Computed values

formula & system & functional & remark & result \\
\hline
first intermediate in the aqueous cleavage of the Si-Si bond of Si(SiH3)2F-SiH3 (a cluster model of silicon) by OH⁻ & 3 further explicit waters, etchant at 1 mol/L, associative path; at this point: adduct & ωB97M-V/SMD//B3LYP-D4 & - & Si-Si Wiberg bond order (bond to the leaving group) 0.95; intrinsic atomic orbital charge on the central Si 0.60 e; intrinsic atomic orbital charge on the leaving Si 0.35 e; Si-O Wiberg bond order (new bond) 0.47 \\
first transition state in the aqueous oxidation of the Si-Si bond of Si(SiH3)F2-SiH3 (a cluster model of silicon) by H2O2 with HCl & 3 further explicit waters, etchant at 1 mol/L, its parts already together, multistep oxidation; at this point: Si-O forms and H transfer & ωB97M-V/SMD//B3LYP-D4 & - & Si-Si Wiberg bond order (bond to the leaving group) 0.91; intrinsic atomic orbital charge on the central Si 1.14 e; intrinsic atomic orbital charge on the leaving Si 0.33 e; Si-O Wiberg bond order (forming bond) 0.40 \\
the second transition state in the aqueous oxidation of the Si-Si bond of SiH2(OH)-Si(SiH3)(GeH3)2 (a cluster model of SiGe) by peracetic acid & 3 further explicit waters, etchant at 1 mol/L, multistep oxidation; at this point: Si-O forms, Si-Si breaks and O-O breaks & ωB97M-V/SMD//B3LYP-D4 & - & Si-Si Wiberg bond order (bond to the leaving group) 0.75; intrinsic atomic orbital charge on the central Si 1.02 e; intrinsic atomic orbital charge on the leaving Si -0.13 e \\
second transition state in the aqueous oxidation of the Si-Si bond of Si(OH)3-SiH3 (a cluster model of silicon) by H2O2 with H3O⁺ & 3 further explicit waters, etchant at 1 mol/L, its parts already together, multistep oxidation; at this point: Si-O forms, Si-Si breaks, O-O breaks and 2 H transfers & ωB97M-V/SMD//B3LYP-D4 & - & Si-Si Wiberg bond order (bond to the leaving group) 0.68; intrinsic atomic orbital charge on the central Si 1.60 e; intrinsic atomic orbital charge on the leaving Si 0.27 e \\
first transition state in the aqueous cleavage of the Si-Si bond of Si(OH)-Si at a corner of a ten-atom cage cut from silicon and capped with H, as on a (111) face (a cluster model of silicon) by water & 3 further explicit waters, in pure water, associative path; at this point: Si-O forms and H transfer & ωB97M-V/SMD//B3LYP-D4 & the vibrations don't confirm a saddle & Si-Si Wiberg bond order (bond to the leaving group) 0.51; intrinsic atomic orbital charge on the central Si 0.87 e; intrinsic atomic orbital charge on the leaving Si -0.15 e; Si-O Wiberg bond order (forming bond) 0.50 \\
transition state in the aqueous oxidation of the Si-Si bond of Si(SiH3)F2-SiH3 (a cluster model of silicon) by Br2 & 3 further explicit waters, etchant at 1 mol/L, one-step oxidation; at this point: Si-O forms, Si-Br forms, Si-Si breaks, Br-Br breaks and H transfer & ωB97M-V/SMD//B3LYP-D4 & - & Si-Si Wiberg bond order (bond to the leaving group) 0.87; intrinsic atomic orbital charge on the central Si 1.21 e; intrinsic atomic orbital charge on the leaving Si 0.26 e; Si-O Wiberg bond order (forming bond) 0.34 \\
second intermediate in the aqueous cleavage of the Si-Si bond of SiH2(OH)-Si(OH)3 (a cluster model of silicon) by HF2⁻ & 3 further explicit waters, etchant at 1 mol/L, associative path; at this point: adduct & ωB97M-V/SMD//B3LYP-D4 & - & Si-Si Wiberg bond order (bond to the leaving group) 0.76; intrinsic atomic orbital charge on the central Si 1.06 e; intrinsic atomic orbital charge on the leaving Si 1.30 e \\
first intermediate in the aqueous cleavage of the Si-Si bond of SiH(GeH3)(SiH3)-SiH3 (a cluster model of SiGe) by OH⁻ & 3 further explicit waters, etchant at 1 mol/L, associative path; at this point: adduct & ωB97M-V/SMD//B3LYP-D4 & - & Si-Si Wiberg bond order (bond to the leaving group) 0.98; intrinsic atomic orbital charge on the central Si 0.51 e; intrinsic atomic orbital charge on the leaving Si 0.35 e; Si-O Wiberg bond order (new bond) 0.51 \\
second transition state in the aqueous oxidation of the Si-Si bond of Si(OH)3-SiH3 (a cluster model of silicon) by H2O2 & 4 further explicit waters, etchant at 1 mol/L, multistep oxidation; at this point: Si-O forms, Si-Si breaks, O-O breaks and 2 H transfers & ωB97M-V/SMD//B3LYP-D4 & - & Si-Si Wiberg bond order (bond to the leaving group) 0.65; intrinsic atomic orbital charge on the central Si 1.62 e; intrinsic atomic orbital charge on the leaving Si 0.29 e \\
intermediate in the aqueous oxidation of the Si-Si bond of Si(SiH3)(OH)2-SiH3 (a cluster model of silicon) by H2O2 with F⁻ & 3 further explicit waters, etchant at 1 mol/L, its parts already together, multistep oxidation; at this point: adduct & ωB97M-V/SMD//B3LYP-D4 & - & Si-Si Wiberg bond order (bond to the leaving group) 0.87; intrinsic atomic orbital charge on the central Si 1.10 e; intrinsic atomic orbital charge on the leaving Si 0.29 e \\
first intermediate in the aqueous cleavage of the Si-Si bond of SiH2(OH)-SiH2PH2 (a cluster model of phosphorus-doped silicon) by HF2⁻ & 3 further explicit waters, etchant at 1 mol/L, associative path; at this point: adduct & ωB97M-V/SMD//B3LYP-D4 & - & Si-Si Wiberg bond order (bond to the leaving group) 0.93; intrinsic atomic orbital charge on the central Si 0.92 e; intrinsic atomic orbital charge on the leaving Si 0.31 e; Si-F Wiberg bond order (new bond) 0.41 \\
first intermediate in the aqueous cleavage of the Si-Si bond of SiH2(SiH3)-SiH3 (a cluster model of silicon) by water (helped by NH3) & 3 further explicit waters, etchant at 1 mol/L, associative path; at this point: adduct & ωB97M-V/SMD//B3LYP-D4 & - & Si-Si Wiberg bond order (bond to the leaving group) 0.97; intrinsic atomic orbital charge on the central Si 0.39 e; intrinsic atomic orbital charge on the leaving Si 0.34 e; Si-O Wiberg bond order (new bond) 0.34 \\
the first transition state in the aqueous cleavage of the Si-Si bond of SiH2(OH)-Si(OH)3 (a cluster model of silicon) by HF2⁻ & 3 further explicit waters, etchant at 1 mol/L, associative path; at this point: Si-F forms and H transfer & ωB97M-V/SMD//B3LYP-D4 & - & Si-Si Wiberg bond order (bond to the leaving group) 0.85; intrinsic atomic orbital charge on the central Si 0.70 e; intrinsic atomic orbital charge on the leaving Si 1.53 e; Si-F Wiberg bond order (forming bond) 0.09 \\
first transition state in the aqueous cleavage of the Si-Si bond of Si(SiH3)(PH2)(OH)-SiH3 (a cluster model of silicon with phosphorus) by HF2⁻ & 3 further explicit waters, etchant at 1 mol/L, associative path; at this point: Si-F forms and 2 H transfers & ωB97M-V/SMD//B3LYP-D4 & - & Si-Si Wiberg bond order (bond to the leaving group) 0.93; intrinsic atomic orbital charge on the central Si 0.77 e; intrinsic atomic orbital charge on the leaving Si 0.34 e; Si-F Wiberg bond order (forming bond) 0.21 \\
intermediate in the aqueous oxidation of the Si-Si bond of Si(SiH3)2(OH)-SiH3 (a cluster model of silicon) by H2O2 with HCl & 3 further explicit waters, etchant at 1 mol/L, its parts already together, multistep oxidation; at this point: adduct & ωB97M-V/SMD//B3LYP-D4 & - & Si-Si Wiberg bond order (bond to the leaving group) 0.83; intrinsic atomic orbital charge on the central Si 0.65 e; intrinsic atomic orbital charge on the leaving Si 0.28 e \\
second transition state in the aqueous oxidation of the Si-Si bond of Si(OH)2F-SiH3 (a cluster model of silicon) by peracetic acid & 3 further explicit waters, etchant at 1 mol/L, multistep oxidation; at this point: Si-O forms, Si-Si breaks, O-O breaks and H transfer & ωB97M-V/SMD//B3LYP-D4 & - & Si-Si Wiberg bond order (bond to the leaving group) 0.69; intrinsic atomic orbital charge on the central Si 1.64 e; intrinsic atomic orbital charge on the leaving Si 0.33 e \\